DFT results

Within PET-OMat-S (machine-learned potential), Ir6AgNi in #123 is found to have an E_f of 0.28 eV per atom.
Within PBEsol+DMFT, TiW2S2Se4 in #156 (-3.6% [11-20] uniaxial strain) is found to have a maximum dynamically screened moment of a d shell in the paramagnetic state of 0.070 μB, a largest unscreened (instantaneous) d-shell local moment of 1.468 μB and a m*/m_band of 1.044.
YHI2 in #194 was studied in rev-vdW-DF2+SOC, where its theoretical minimum vertical band gap equals 2.861 eV.
orthorhombic tridymite (silica) in #20 (-2% [100] uniaxial strain) was studied in DFT (r2SCAN) (remark: doubtful), where its direction-averaged hole mass mh (harmonic mean) equals 2.729 m_e.